amorphous SiO2 with 4.1 OH per nm², tetrakis(tert-butoxo)hafnium adsorbed on a full inhibitor layer of trimethoxy(propyl)silane (bound by Si(nPr)(OMe)3 + H* → SiC5H13O2* + CH4O; 2.8 per nm²), 1.45 nm² cell
functional: r²SCAN+rVV10
remark: not checked against measurements; one patch of a glass that a learned potential made; the slab has a lower form
adsorption energy of the intact molecule, negative when bound: -0.89 eV